r2SCAN+rVV10 predicts that an O dangling bond (backed by one Hf) near the interface of amorphous HfO2 on monolayer WS2 (2.0 Å into the amorphous HfO2 from interface 1) (remark: one site in one model; shallow levels aren't counted) has a thermodynamically stable charge state for a Fermi energy at the VBM of single-layer WS2 of 0.00 e and a q_stable (EF = E_CBM of monolayer WS2) of -1 e.